Calculated properties

DFT (r2SCAN) gives the Pt2Rh (013) surface [Immm] a surface energy γ of 1.82 J/m^2.
DFT (r2SCAN) predicts that the Sn2Cd2As3P (101) surface [C2] has a surface energy γ of 0.61 J/m^2.
DFT (r2SCAN) gives the L10 AlMn (110) surface a surface energy γ of 1.79 J/m^2.
DFT (r2SCAN) predicts that the Pd5Ca (10-10) surface [P6/mmm] has a surface energy γ of 1.38 J/m^2.
DFT (r2SCAN) gives the VO (201) surface [Pmmn] a surface energy γ of 1.91 J/m^2.
r2SCAN+rVV10 gives the GaCd2LiTe4 (102) surface [I-4] a surface energy γ of 0.41 J/m^2.
DFT (r2SCAN) gives the Ag3Li (100) surface [Pm-3m] a surface energy γ of 0.91 J/m^2.
DFT (r2SCAN) predicts that the Zn12Th (001) surface [I4/mmm] has a surface energy γ of 1.17 J/m^2.
DFT (r2SCAN) gives the WZr15O32 (112) surface [I-42m] a surface energy γ of 1.28 J/m^2.
DFT (r2SCAN) gives the GaMgAgSe3 (001) surface [P2_1] a surface energy γ of 0.33 J/m^2.
DFT (r2SCAN) gives the sigma-phase Al4Ta11 (211) surface a surface energy γ of 2.62 J/m^2.
DFT (r2SCAN) gives the CdRh2Fe (102) surface [P4/mmm] a surface energy γ of 1.83 J/m^2.